{"formula": "amorphous phase of In-Ga-Zn-O with 10:1:1 cation stoichiometry", "case": "O atom (bonded to 3 In and 1 Zn; 2.90 Å from the defect) at interstitial H (charge +1; as a hydroxyl; nearest metals Zn at 2.2 Å, In at 2.6 Å, In at 2.7 Å, In at 2.8 Å and In at 2.9 Å)", "xc": "DFT-r2SCAN", "remark": "not checked against measurements; a learned potential made the glass; without the cell's charged background, about 0.2 eV higher per unit of positive charge; with the core hole its sign may differ", "initial-state O 1s binding-energy shift (relative to its element's mean in the defect-free film) [eV]": -0.19, "initial-state O 1s binding-energy shift (relative to the same atom without the defect) [eV]": 0.20}
{"formula": "zinc-blende SiGe", "case": "bromine interstitial migration, an ordered alloy, path: the lowest for long-range travel, charge +1", "xc": "DFT-r2SCAN", "remark": "an unconfirmed saddle; not checked against measurements", "migration barrier [eV]": 1.62}
{"formula": "amorphous Si3N4 with 4.3 NH2 and 4.3 NH per nm²", "case": "reaction [C5H7O2]* + RuCpEt(CO)2 → [C5H7O2]Ru(C5H5)Et(CO)* + CO (RuCpEt(CO)2 = dicarbonyl(cyclopentadienyl)(ethyl)ruthenium) at a full inhibitor layer of acetylacetone (enol) (bound by Hacac + NH2* → C5H7O2* + NH3; 3.4 per nm²), 1.16 nm² cell", "xc": "HSE06-D3(BJ)//r2SCAN+rVV10", "remark": "not checked against measurements; its edge-sharing tetrahedra may be unusually reactive; one patch of a glass that a learned potential made; the slab has a lower form", "reaction energy (from the separated reactants to the adsorbed products) [eV]": 1.15, "reaction energy (from the separated reactants to the separated products) [eV]": 1.16}
{"formula": "WSi₂", "sg": "I4/mmm, No. 139", "case": "unsupported 2.27-nm-thick nanosheet with (110) faces, made, number of atomic layers N = 10", "xc": "DFT-r2SCAN", "density of states at the Fermi level [states/(eV atom)]": 0.273}
{"formula": "regular Ga-O bond near the a-Al₂O₃/a-InGaZn₄O₇ interface", "case": "0.3 Å into the amorphous InGaZn4O7 from interface 1, total charge 0, reaction: Ga-O + H2 → Ga-H + H-O", "xc": "DFT-r2SCAN", "remark": "one path at one site in one model; an end point may not be fully relaxed; the products have a lower arrangement; not checked against measurements", "energy of the final state relative to the neutral site alone and H2 in the gas [eV]": 1.80}
{"formula": "amorphous oxide of Ga and Zn in the atomic ratio 1:2", "case": "Zn atom (bonded to 4 O at 1.88 to 2.17 Å), pristine, quenched model 2", "xc": "HSE06 on r2SCAN geometries", "remark": "such values missed their lab check; a learned potential made the glass", "quadrupole coupling C_Q of ⁶⁷Zn [MHz]": 27.2}
{"formula": "GaSb", "sg": "F-43m, No. 216", "case": "(110) face, slab thickness 19.5 Å, 1×1 surface unit cell, geometry optimized, interplanar distance at the cut 2.17 Å, mixed Ga/Sb termination on both faces, Ga at depth 0.77 Å from the uppermost atom", "xc": "DFT-r2SCAN", "outward displacement from the bulk site [Å]": -0.51, "lateral displacement from the bulk site [Å]": 0.45, "Bader charge [e]": 0.32, "shortest Ga-Sb distance [Å]": 2.621}
{"formula": "anatase TiO₂", "case": "point defect Fe_{Ti}, charge -2, spin 2, about D2d symmetry, nucleus: O with 2 Ti at 1.83 to 1.91 Å and 1 Fe at 2.04 Å, 2.04 Å from the atom with the most spin, mean of 4 alike", "xc": "DD-PBE0 on HSE06 geometries", "isotropic ¹⁷O hyperfine coupling a [MHz]": -13.4, "axial ¹⁷O hyperfine coupling b (A∥ = a + 2b) [MHz]": -1.34, "quadrupole coupling eQVzz/h of ¹⁷O [MHz]": -0.83, "net spin on the atom (in its Voronoi cell) [electrons]": 0.048}
{"formula": "amorphous phase of In-Ga-Zn-O with 1:1:2 cation stoichiometry", "case": "O atom (bonded to 2 In and 2 Zn; 3.19 Å from the defect) at an O vacancy holding one H (charge -1; as H on metal; the missing O was bonded to 2 In and 2 Zn; nearest metals In at 1.7 Å, Zn at 1.9 Å, Zn at 2.0 Å, Zn at 2.6 Å and Zn at 3.3 Å)", "xc": "LAK on r2SCAN geometries", "remark": "such values missed their lab check; a learned potential made the glass; it may ionize in a larger cell; metals trap two of the electrons, and in HSE06 such forms are almost never as stable as charge +1; includes a lasting rearrangement of the glass", "quadrupole coupling C_Q of ¹⁷O [MHz]": -1.92}
{"formula": "gas-phase dissociative electron attachment e⁻ + Mo(NtBu)2Me2 → Mo(NtBu)2Me⁻ + CH3", "xc": "r2SCAN-D4//ωB97X-D3(BJ)", "remark": "not checked against measurements; a ground state's spin is unsure", "thermochemical threshold energy at 0 K [eV]": 1.87}
{"formula": "gaseous As(O)H2⁺", "case": "singlet, cation of: dihydridooxoarsenic", "xc": "ωB97X-D3(BJ)", "As-O distance [Å]": 1.578, "As-H distance (center to ligand) [Å]": 1.503, "H-As-H angle [degrees]": 117, "H-As-O angle [degrees]": 121}
{"formula": "low-density amorphous InGaZnO₄ (5.24 g/cm³)", "case": "Zn atom (bonded to 3 O; to 4 O without the defect; 2.60 Å from the defect) at interstitial H (charge -1; as a hydroxyl; nearest metals Ga at 2.3 Å, Zn at 2.6 Å, Ga at 2.7 Å, Ga at 3.0 Å and In at 3.6 Å)", "xc": "DFT-r2SCAN", "remark": "such values missed their lab check; a learned potential made the glass; metals trap two of the electrons, and in HSE06 such forms are almost never as stable as charge +1", "quadrupole coupling C_Q of ⁶⁷Zn [MHz]": 24.8, "field-gradient asymmetry η": 0.32}
{"formula": "sp²-hybridized amorphous BN", "case": "reaction B-N + NH3 → B-NH2 + H-N of one molecule with one B-N bond, at one 1.51 Å bond selected for low transition-state and product energies, attacked B coordinated by 3 N, leaving N by 3 B, B–N–B angles of 105° and 135° to the breaking bond", "xc": "r2SCAN on r2SCAN+rVV10 geometries", "remark": "the same calculation in r2SCAN+rVV10 missed its lab check on reaction energies; the glass is a bond-switching model", "reaction energy (from the free gas and the empty glass, negative if favourable) [eV]": -2.52}
{"formula": "amorphous In-Zn oxide (In:Zn = 1:3)", "case": "Zn atom (bonded to 4 O; 2.63 Å from the defect) at an O vacancy (charge 0; the missing O was bonded to 2 In and 2 Zn; nearest metals In at 1.7 Å, Zn at 2.3 Å, In at 2.5 Å, Zn at 2.6 Å and Zn at 3.1 Å)", "xc": "DFT-r2SCAN", "remark": "such values missed their lab check; a learned potential made the glass; it may ionize in a larger cell; includes a lasting rearrangement of the glass", "quadrupole coupling C_Q of ⁶⁷Zn [MHz]": -25.7, "field-gradient asymmetry η": 0.40}
{"formula": "antiperovskite InLa₃N", "sg": "Pm-3m, No. 221", "case": "r²SCAN geometry", "xc": "LAK", "remark": "without dispersion, so weakly bound layers or chains may lie too far apart", "mean Fermi velocity [×10⁵ m/s]": 4.85}
{"formula": "gas-phase dissociation SiF(NMe2) → SiF + NMe2", "xc": "r2SCAN-D4//ωB97X-D3(BJ)", "remark": "not checked against measurements", "bond dissociation energy at 0 K [eV]": 3.97}
{"formula": "the gas-phase ion-pair formation e⁻ + W(CO)4(NH3) → W(CO)4⁻ + NH3⁺ + e⁻", "xc": "ωB97M-V//ωB97X-D3(BJ)", "remark": "not checked against measurements", "thermochemical threshold energy at 0 K [eV]": 9.78}
{"formula": "N₂H₄* + Cl* → NH₂NH* + HCl* on Mo(110) predosed to 8.9 Cl per nm²", "case": "A = 1.12 nm²", "xc": "RPBE//rev-vdW-DF2", "remark": "not checked against measurements; the layer rearranges into a higher form than its reference, and a lower one may exist", "reaction energy (each species adsorbed separately) [eV]": -0.48}
{"formula": "Ag₂LaSi₂", "sg": "I4/mmm, No. 139", "case": "r²SCAN geometry", "xc": "DFT-PBEsol", "mean Fermi velocity [×10⁵ m/s]": 7.30}
{"formula": "loss of one Cl atom from adsorbed SiCl₃CH₂CHCH₂ to the Co/Si-terminated CoSi(100) surface, leaving SiCl₂CH₂CHCH₂* and Cl*", "xc": "harmonic transition-state theory on r2SCAN+rVV10//rev-vdW-DF2", "remark": "the same calculation in rev-vdW-DF2 missed its lab check on barriers; DFT didn't follow the whole path; the slab's lower magnetic state isn't used", "log10 of the backward rate constant in s⁻¹ (300 °C, per site at unit coverages)": -0.4, "log10 of the reaction probability per collision from the gas (300 °C)": 0.0}
{"formula": "NiSi", "sg": "Pnma, No. 62", "case": "titanium diffusion via vacancies, Ni-substitutional, in a pair with V_Ni, axes chosen so that c > a > b", "xc": "optB86b-vdW on r2SCAN geometries", "remark": "not checked against measurements", "solute-vacancy binding energy (positive if they attract) [eV]": 0.21}
{"formula": "amorphous oxide of In and Ga in the atomic ratio 1:5", "case": "H on metal at an O vacancy holding two H (charge 0)", "xc": "DFT-r2SCAN", "remark": "such values missed their lab check, which had only other elements; a learned potential made the glass", "size of the quadrupole coupling C_Q of ²H (mean over 4 sites) [MHz]": 0.081, "size of the quadrupole coupling C_Q of ²H (lowest of 4 sites) [MHz]": 0.064, "size of the quadrupole coupling C_Q of ²H (highest of 4 sites) [MHz]": 0.092, "scatter (1σ) of the size of the quadrupole coupling C_Q of ²H (over 4 sites) [MHz]": 0.013}
{"formula": "O vacancy near the interface of SiO₂ on the ±c polar faces of 4H-SiC", "case": "0.7 Å into the amorphous SiO2 from interface 2, the C face, (000-1), of 4H-SiC against SiO2, at a site bonded to 1 C + 1 Si", "xc": "DFT-HSE06", "remark": "one site in one model; one charge is only metastable; the defect moves or rebonds away from this site; this method missed its lab check", "transition level above valence band of 4H-SiC (0/-2) [eV]": 3.61, "transition level below conduction band of 4H-SiC (0/-2) [eV]": -0.48, "transition level above valence band of amorphous SiO2 (0/-2) [eV]": 5.93, "transition level below conduction band of amorphous SiO2 (0/-2) [eV]": 1.54, "transition level above valence band of 4H-SiC (-1/-2) [eV]": 3.26, "transition level below conduction band of 4H-SiC (-1/-2) [eV]": -0.12}
{"formula": "bare Cu2O(111)", "case": "ordered monolayer of the thiol C12H23F3S (R-SH → RS* + H*, R = 12,12,12-trifluorododecyl, H* on a surface anion), 2.15 molecules per nm², 2 per cell", "xc": "rev-vdW-DF2", "remark": "not checked against measurements; a non-stoichiometric surface may be more stable; includes a rearrangement of the surface", "reaction energy per molecule (from the uncoated surface and the gas, negative if favourable) [eV]": -2.94, "reaction energy per area (from the uncoated surface and the gas, negative if favourable) [eV/nm²]": -6.3}